Calculated properties

Formula, Symmetry, Case, Method, Remark, Result, measured
La3Pt2Cu4, -, "(001) film, about 8 Å thick ({10-11} on the underlying hexagonal axes)", r2SCAN, -, E_vac − E_F 3.2 eV, -
scheelite-type LuVO4, I41/a, "La substituting for V, 12.5% La", DD-RSH-CAM, doubtful: the cell's symmetry or starting geometry may have kept it from a lower structure, theoretical width of the largest electronic gap close to E_F 2.659 eV; theoretical ε(lowest unoccupied) − ε(highest occupied) 0.950 eV; largest on-site spin moment 0.462 Bohr magnetons, undoped LuVO4 (I41/amd): band gap 3.8 eV (single crystal)